Calculated properties

SiO2 (P6322) by HSEsol -> calculated largest energy gap near the Fermi level 7.297 eV, calculated gap between the highest occupied and lowest unoccupied levels 7.297 eV; vs expt.: SiO2 (phase not stated): band gap 9.0 eV (300 K)
HgCdS2 (R3m), (11-20) facet, 4.1 Å film by HSE06@PBE -> conduction band minimum below the vacuum level 3.82 eV
zincblende magnesia, (110) facet, 21.2 Å film by r2SCAN meta-GGA -> calculated E_gap 3.61 eV; vs expt.: bulk MgO (rocksalt, Fm-3m): band gap 7.5 eV (approximate value)
FeNi (P4/nmm), (100) facet, 6.2 Å film by DFT (PBE) -> specific surface energy 2.34 J/m^2
HfSiC2 (P3m1), (11-20) facet, 10.0 Å film by DFT-LDA -> calculated E_gap 1.33 eV
InAgI4 (P2/m) by DFT (PBE) (remark: doubtful: it includes the strain energy of another functional's geometry) -> ΔEf -0.52 eV per atom
Pt2SnSe6 (C2/m), 2D form, 2 layers by DFT (PBE) -> conduction band minimum below the vacuum level 4.58 eV
hafnium orthosilicate (HfSiO4) (F-43m), (110) facet, 5.8 Å film by MACE-MPA-0 (machine-learned potential) -> specific surface energy 1.39 J/m^2